How well do first-principles methods describe claudetite II (As2O3)?

Band gap
- calculated, GW (G₀W₀@r2SCAN): 5.50 eV
- calculated, G₀W₀@r2SCAN: 6.22 eV
- calculated, r2SCAN+U: 4.35 eV
- calculated, HSE06+D3: 4.48 eV
- calculated, r2SCAN+rVV10: 3.63 eV
- calculated, DFT (r2SCAN): 4.35 eV
- calculated, r2SCAN+D4: 3.68 eV
- calculated, G₀W₀@r2SCAN, by G0W0 to which the spectrum is moved: 6.22 eV
- calculated, hybrid DFT (HSE06): 4.51 eV
- calculated, DD-r2SCANH with spin-orbit coupling: 5.54 eV
- measured: 4.0 eV (monoclinic)